SrAu2GeSe4 (space group I222) by r2SCAN, averaged at 300 K, over all directions -> mean hole mass 0.60 mₑ